Computed values

A copper–nitrogen defect pair (Cu_i–N_O) in quartz (SiO2) (space group P3221, trigonal) (charge +2, spin 1, about C1 symmetry, nucleus: O with 2 Si at 1.68 Å and 1 Cu at 1.91 Å, 3.75 Å from the atom with the most spin) was studied in DD-PBE0 on HSE06 geometries, where its a_iso(¹⁷O) equals -10.7 MHz, its A_dip(¹⁷O) (A∥ = A_iso + 2A_dip) equals -3.33 MHz, its ¹⁷O C_Q equals 5.05 MHz and its Voronoi spin population of the atom equals 0.029 electrons.
Ru on Hf's site in monoclinic HfO2 (space group P21/c) (charge +2, spin 1, about C1 symmetry, nucleus: O with 1 Ru at 2.02 Å and 3 Hf at 2.19 to 2.31 Å, 2.02 Å from the atom with the most spin) was studied in PBEsol on HSE06 geometries, where its a_iso(¹⁷O) equals -1.93 MHz, its A_dip(¹⁷O) (A∥ = A_iso + 2A_dip) equals 3.60 MHz, its ¹⁷O C_Q equals -5.80 MHz and its Voronoi spin population of the atom equals 0.068 electrons.